Crystal	Symmetry	System	Functional	Remark	Substitution energy [eV]
Al7P4As3	C2, monoclinic	Sn at the P position (Sn_P) (site 2 of 2), 1 of 8 replaced	PET-OMat-S (machine-learned potential)	-	2.75
Mo3VSeTe7	P3m1, trigonal	I at the Te position (I_Te) (site 6 of 7), 1 of 21 replaced	r2SCAN	doubtful: it includes the strain energy of another functional's geometry	0.03
CaTi2O4-type MgAl2O4	-	Ni at the Mg position (Ni_Mg), 1 of 6 replaced	SCAN+rVV10	doubtful: it includes the strain energy of another functional's geometry	3.97
Bi3InSe6	Cm, monoclinic	Ge at the Bi position (Ge_Bi) (site 1 of 3), 1 of 9 replaced	r²SCAN+D3(BJ)	-	0.93
Sr4IrO6	R-3c, rhombohedral	Pb at the Ir position (Pb_Ir), 1 of 4 replaced	BEEF-vdW	doubtful: it includes the strain energy of another functional's geometry	-0.06
Rb2NiBr4Cl2	I4/mmm	Pt substituting for Ni, 1 in 4	r²SCAN+rVV10	-	-0.49
MgBeSe2	Cm, monoclinic	As at the Se position (As_Se) (next to 1 Be), 1 of 24 replaced	HSE06	-	2.71
CaYRh4Ge4	Cmmm, orthorhombic	Ir at the Rh position (Ir_Rh), 1 of 12 replaced	PBEsol	-	0.35